We ran r2SCAN+rVV10 on Ca5Si2N6(11-2) surface [C2/c] and found that its surface energy σ is 1.3 J m⁻².

We ran r2SCAN+rVV10 on La2Sc2O(001) surface [P4/mmm] and found that its surface energy σ is 1.3 J m⁻².

We ran r2SCAN+rVV10 on Sc2TaB6(11-21) surface [P6/mmm] and found that its surface energy σ is 3.1 J m⁻².

We ran r2SCAN+rVV10 on SbXe8I7F56(103) surface [I4] and found that its surface energy σ is 0.1 J m⁻².

When ErRhP(103) surface [I41md] is calculated with DFT (r2SCAN), the surface energy σ is 1.6 J m⁻².

We ran DFT (LDA) on Ti5Sn3(11-22) surface [P63/mcm] and found that its surface energy σ is 1.8 J m⁻².

When GdTl(101) surface [P4/mmm] is calculated with DFT (r2SCAN), the surface energy σ is 0.9 J m⁻².

We ran DFT (r2SCAN) on Ca3Bi2O(110) surface [Cmcm] and found that its surface energy σ is 0.6 J m⁻².

We ran DFT (r2SCAN) on double perovskite Sr2MgUO6(10-1) surface and found that its surface energy σ is 1.1 J m⁻².

We ran r2SCAN+U on LiFeSi3O8(11-1) surface [P-1] (remark: perhaps lowered by a distortion) and found that its surface energy σ is 1.1 J m⁻².

We ran DFT (r2SCAN) on Li3Mg5PbBi3(02-21) surface [R3m] (remark: may be polar) and found that its surface energy σ is 0.5 J m⁻².

We ran r2SCAN+rVV10 on ordered GaTe0.5S2.5(001) surface [P1] (remark: may be polar) and found that its surface energy σ is 0.4 J m⁻².

We ran DFT (r2SCAN) on Y15WO18(O2)7(20-1) surface [Cm] and found that its surface energy σ is 0.7 J m⁻².

We ran r2SCAN+rVV10 on MgBe2Te3(22-1) surface [Cc] and found that its surface energy σ is 0.6 J m⁻².

When Ag2ZnGeTeS3(001) surface [Cm] is calculated with r2SCAN+rVV10, the surface energy σ is 0.6 J m⁻².

We ran DFT (r2SCAN) on Zr4PtGa(332) surface [P4/mcc] and found that its surface energy σ is 1.8 J m⁻².

We ran DFT (r2SCAN) on TiZn8Ge3Si4P16(101) surface [I-4] (remark: may be polar) and found that its surface energy σ is 1.0 J m⁻².

We ran DFT (r2SCAN) on Y3Si2(111) surface [P4/mbm] and found that its surface energy σ is 1.3 J m⁻².

When the (10-10) surface of Y3BiO6 [R-3] is calculated with DFT (r2SCAN), the surface energy σ is 1.0 J m⁻².

We ran r2SCAN+rVV10 on the (10-1) surface of HfTi2O6 [C2/m] and found that its surface energy σ is 1.1 J m⁻².

When Cu3RuO6(21-31) surface [R-3] is calculated with DFT (r2SCAN), the surface energy σ is 0.9 J m⁻².

When Ti10GeSb6(10-10) surface [P-31m] is calculated with DFT (r2SCAN), the surface energy σ is 1.2 J m⁻².

When the (110) surface of Fe2GeO4 [Fd-3m] is calculated with DFT (r2SCAN) (remark: may be polar), the surface energy σ is 0.8 J m⁻².

When the (100) surface of Ag15CuCd8Si8S32 [P1] is calculated with DFT (r2SCAN), the surface energy σ is 0.3 J m⁻².

When the (110) surface of AgGaTeS [Cc] is calculated with r2SCAN+rVV10, the surface energy σ is 0.5 J m⁻².

We ran DFT (r2SCAN) on La3HgO2(013) surface [Immm] and found that its surface energy σ is 0.8 J m⁻².

We ran DFT (r2SCAN) on FePb2(101) surface [I4/mcm] and found that its surface energy σ is 0.5 J m⁻².

We ran DFT (r2SCAN) on ZrAu2(110) surface [I4/mmm] and found that its surface energy σ is 1.2 J m⁻².

We ran r2SCAN+rVV10 on the (121) surface of AgCuIn2Te4 [I-4] (remark: may be polar) and found that its surface energy σ is 0.6 J m⁻².

When Sc3CuAl3Ge2(11-21) surface [P-62m] is calculated with DFT (r2SCAN), the surface energy σ is 1.3 J m⁻².

We ran DFT (r2SCAN) on the (02-1) surface of Ag9Si2O8(NO3) [P1] and found that its surface energy σ is 0.5 J m⁻².

We ran DFT (r2SCAN) on the (10-10) surface of HfN [P63/mmc] and found that its surface energy σ is 2.1 J m⁻².